First-principles data

## Sc2AuAl4Ge2 (I4/mmm, No. 139)
DFT-r2SCAN results
density: 5.471 g/cm³
mean distance to the nearest neighbour: 2.617 Å
lattice constant a: 4.114 Å
lattice constant c: 19.37 Å
mean distance from the Au site to its 8 nearest neighbours: 2.550 Å

## Fe5PtCoNi3 (P4mm)
DFT-PBEsol results
density: 10.35 g/cm³
mean distance to the nearest neighbour: 2.478 Å
lattice constant a: 2.557 Å
lattice constant c: 17.41 Å
mean distance from the Co site to its 12 nearest neighbours: 2.488 Å

## NiO (P3m1, No. 156)
DFT-r2SCAN results
density: 5.626 g/cm³
mean distance to the nearest neighbour: 1.917 Å
lattice constant a: 3.097 Å
lattice constant c: 13.27 Å
mean distance from the Ni site to its 4 nearest neighbours: 1.930 Å
experimental value: NiO (bunsenite, Fm-3m): density 6.808 g/cm³

## Mo2Zr2S5Te3 (P3m1, No. 156)
r2SCAN+rVV10 results
density: 5.558 g/cm³
mean distance to the nearest neighbour: 2.577 Å
lattice constant a: 3.491 Å
lattice constant c: 25.98 Å
mean distance from the Zr site to its 6 nearest neighbours: 2.637 Å